tetragonal PaAl<sub>3</sub> [I4/mmm, no. 139]
functional: r2SCAN
formation energy: -0.06 eV atom⁻¹

rhombohedral MoN [R-3m, no. 166]
functional: r2SCAN
formation energy: -0.41 eV atom⁻¹
lab value: MoN (phase not stated): formation enthalpy = -70 kJ/mol

Bi2 Sr1 Zn1 [I4/mmm]
functional: r²SCAN+rVV10
formation energy: -0.54 eV atom⁻¹

monoclinic LiBe(SO<sub>4</sub>)F [Cc, no. 9]
functional: HSE06
formation energy: -2.21 eV atom⁻¹

triclinic PaCCl<sub>3</sub> [P-1, no. 2]
functional: r²SCAN+rVV10
formation energy: -1.60 eV atom⁻¹

hexagonal Ti<sub>6</sub>OsAs<sub>2</sub> [P-62m, no. 189]
functional: r2SCAN
formation energy: -0.71 eV atom⁻¹

monoclinic CuNbO<sub>3</sub> [C2/m, no. 12]
functional: r2SCAN
formation energy: -2.14 eV atom⁻¹

CsLiF2 [C2/c]
functional: PBE
formation energy: -2.80 eV atom⁻¹

Zr4Fe6Ge7 [Im-3m]
functional: PBEsol
formation energy: -0.42 eV atom⁻¹

tetragonal Ag<sub>2</sub>ZnI<sub>4</sub> [I-4, no. 82]
functional: r²SCAN+rVV10
formation energy: -0.44 eV atom⁻¹

ThGeOS2 [P4/nmm]
functional: r²SCAN+rVV10
formation energy: -2.06 eV atom⁻¹

KLuO2 [R-3m]
functional: HSE06
formation energy: -2.82 eV atom⁻¹

Sc2ZnGa [Amm2]
functional: r2SCAN
formation energy: -0.52 eV atom⁻¹

trigonal KLa<sub>5</sub>Bi<sub>4</sub>Te<sub>2</sub> [P-3m1, no. 164]
functional: optB86b-vdW
formation energy: -1.22 eV atom⁻¹

Ca2Y2S5 [C2/m]
functional: PBE
formation energy: -2.14 eV atom⁻¹

Ta2RhIrSn2 [I-42d]
functional: r2SCAN
formation energy: -0.57 eV atom⁻¹